Calculated properties

## Sc2Ru3Sn (P-3m1)
r2SCAN meta-GGA results
real part of the dielectric constant at a wavelength of 633 nm: 11
imaginary part of the relative permittivity at 633 nm: 15

## BaFeC (P4/nmm)
r²SCAN+rVV10 results
real part of the dielectric constant at a wavelength of 633 nm: 0.68
imaginary part of the relative permittivity at 633 nm: 14

## Ca2Zn5Al3 (Ibam, orthorhombic)
r2SCAN meta-GGA results
real part of the dielectric constant at a wavelength of 633 nm: -5.1
imaginary part of the relative permittivity at 633 nm: 14

## Ni5GaSi (P4/mmm)
r2SCAN meta-GGA results
real part of the dielectric constant at a wavelength of 633 nm: -12
imaginary part of the relative permittivity at 633 nm: 18